First-principles data

According to SevenNet-0+D3(BJ) (machine-learned potential), hafnium(IV) oxide (HfO₂) in P4₂/nmc has an energy relative to the fluorite structure of -17.56 meV/atom.
According to rigid-ion Morse (force field), zirconium(IV) oxide (ZrO₂) in P4₂/nmc has an energy relative to the fluorite structure of 0.00 meV/atom.